formula & symmetry & method & result \\
\hline
rhombohedral Sn₃MnNa₄S₈ & No. 166 & DFT (r2SCAN) & theoretical band gap E_g 0.00 eV \\
Ba3CaPd & Pm-3m & DFT (r2SCAN) & interband ε_2 at 3 eV 4.9; interband ε_2 at 5 eV 2.9 \\
hexagonal CdAuCe & No. 189 & DFT (r2SCAN) & Re ε_r at 633 nm wavelength -5.5; imaginary part of the dielectric constant at a wavelength of 633 nm 16 \\
cubic Fe₃Mn & No. 225 & DFT (r2SCAN) & Bader volume averaged over Mn sites 11.9 Å³; Bader volume averaged over Fe sites 12.7 Å³ \\
orthorhombic PtPd & No. 59 & DFT (r2SCAN) & mean atoms-in-molecules (AIM) charge on Pd 0.09 e; mean atoms-in-molecules (AIM) charge on Pt -0.09 e \\
hexagonal ZnZr₅As₃ & No. 193 & DFT (r2SCAN) & reflectance (λ = 450 nm) 45 %; reflectance (λ = 550 nm) 56 %; reflectance (λ = 633 nm) 58 %; reflectance (λ = 650 nm) 58 % \\
monoclinic Zn₂RhCa₈ & No. 12 & DFT (r2SCAN) & unscreened Drude plasma energy 2.55 eV; lowest of the three principal unscreened plasma energies 2.37 eV; energy of the lowest plasmon mode 9.83 eV; LSPR quality factor −ε′/ε″ (λ = 633 nm) 0.66; solar absorptivity of the opaque material 37 %; luminous transmittance T_lum for a 10 nm thin film 43 % \\
rhombohedral Co₉Zr₂Y & No. 166 & DFT (r2SCAN) & formation enthalpy -0.15 eV/atom \\
monoclinic AgBr₂ & No. 12 & r2SCAN+rVV10 & mean atoms-in-molecules (AIM) charge on Ag 0.63 e; mean atoms-in-molecules (AIM) charge on Br -0.31 e \\
tetragonal AlIr₃Y₂Si₄ & No. 115 & DFT (r2SCAN) & incompressibility 166 GPa \\
orthorhombic Fe₃Sr₂O₃S₂ & No. 55 & DFT (r2SCAN) & magnetic moment 0.00 μB/atom \\
monoclinic NiGe₂ & No. 12 & DFT (r2SCAN) & formation enthalpy -0.03 eV/atom \\
monoclinic Sn₃GeO₅ & No. 4 & DFT (r2SCAN) & energy separation between the two highest valence bands 0.66 eV \\
tetragonal Al₂Rh₃Hf & No. 123 & DFT (r2SCAN) & theoretical band gap E_g 0.00 eV \\
triclinic C₂₂H₂₄Cl₄Cu₂N₆S₂ & No. 2 & r2SCAN+rVV10 & Bader volume averaged over N sites 15.6 Å³; Bader volume averaged over H sites 6.1 Å³; Bader volume averaged over Cu sites 11.2 Å³; Bader volume averaged over C sites 9.9 Å³; Bader volume averaged over S sites 21.7 Å³; Bader volume averaged over Cl sites 31.7 Å³ \\
monoclinic ScBiNa₂S₄ & No. 10 & r2SCAN shifted to the HSE06 gap & n (λ = 589 nm, E nearly ⊥ ab) 2.52; index of refraction for b-polarized light (589 nm) 2.82; RI at 589 nm (vibration direction 4° from a) 2.91 \\
tetragonal Ga₃Pt₄MgSr₂ & No. 115 & DFT (r2SCAN) & optical absorption per unit volume of a small spherical particle in water between 400 and 700 nm 28 μm²/μm³; optical absorption per unit volume of a small spherical particle in water between 700 and 1350 nm 4.7 μm²/μm³ \\
Fr2NaAcI6 & Fm-3m & r2SCAN+rVV10 & mean atoms-in-molecules (AIM) charge on Fr 0.87 e; mean atoms-in-molecules (AIM) charge on Na 0.86 e; mean atoms-in-molecules (AIM) charge on Ac 2.03 e; mean atoms-in-molecules (AIM) charge on I -0.77 e \\
hexagonal IrRuB₂ & No. 187 & DFT (r2SCAN) & theoretical band gap E_g 0.00 eV \\
Y2Pt2Al3 & C2/m & DFT (r2SCAN) & zz component of the Y electric-field-gradient tensor in its principal axis system -7.40 ×10²¹ V/m²; EFG asymmetry parameter η at the Y site 0.40 \\
rhombohedral GaIr₂Sc₄ & No. 166 & DFT (r2SCAN) & interband ε_2 at 0.5 eV 41; interband ε_2 at 0.75 eV 39; interband ε_2 at 1 eV 28; interband ε_2 at 1.25 eV 26; interband ε_2 at 1.5 eV 21; interband ε_2 at 2 eV 15 \\
Nb2O(PO4)2 & Cmce & DFT (r2SCAN) & mean atoms-in-molecules (AIM) charge on Nb 2.60 e; mean atoms-in-molecules (AIM) charge on P 3.90 e; mean atoms-in-molecules (AIM) charge on O -1.44 e \\
tetragonal Mn₂SrGe₂ & No. 139 & DFT (r2SCAN) & Mn 3d orbital occupancy per atom 5.6; Mn 3d-band center vs. E_F (occupied states) -3.31 eV; Ge 4s orbital occupancy per atom 1.6; Ge 4s-band center vs. E_F (occupied states) -8.94 eV; Ge 4p orbital occupancy per atom 3.7; Ge 4p-band center vs. E_F (occupied states) -2.78 eV \\
Y2Si3O3N4 & P-421m & DFT (r2SCAN) & mean atoms-in-molecules (AIM) charge on Y 2.23 e; mean atoms-in-molecules (AIM) charge on Si 3.22 e; mean atoms-in-molecules (AIM) charge on O -1.64 e; mean atoms-in-molecules (AIM) charge on N -2.30 e \\
MgRh2Ge2 & I4/mmm & DFT (r2SCAN) & V/N 16.9 Å3/atom \\
monoclinic Bi₅Pt₃Te & No. 10 & r2SCAN+rVV10 & density of states at the Fermi level with spin-orbit coupling 0.39 per eV per atom \\
triclinic AuFeCl₅ & No. 2 & r2SCAN+U+rVV10 & density of states at the Fermi level with spin-orbit coupling 0.04 per eV per atom \\
tetragonal ZnCo₅Sc₂B₂ & No. 127 & DFT (r2SCAN) & Bader volume averaged over Sc sites 9.5 Å³; Bader volume averaged over Co sites 12.5 Å³; Bader volume averaged over Zn sites 12.9 Å³; Bader volume averaged over B sites 8.3 Å³ \\
orthorhombic Al₃Pr₂Ge₄ & No. 64 & DFT (r2SCAN) & minimum Al–Ge interatomic distance 2.52 Å; minimum Pr–Ge interatomic distance 3.11 Å \\
rock-salt LiBr & Fm-3m & DFT (r2SCAN) & electron effective mass m* 0.37 m0 \\
orthorhombic Sn₄Rh₄La₃ & No. 71 & DFT (r2SCAN) & optical absorption per unit volume of a small spherical particle in water between 400 and 700 nm 15 μm²/μm³; optical absorption per unit volume of a small spherical particle in water between 700 and 1350 nm 5.0 μm²/μm³ \\
trigonal Al₂BaSi₂ & No. 164 & DFT (r2SCAN) & solar absorptivity of the opaque material 58 %; luminous transmittance T_lum for a 10 nm thin film 33 %; spectral width of the hyperbolic regime 0.00 eV; interband ε_2 averaged over 800–2500 nm 7.5 \\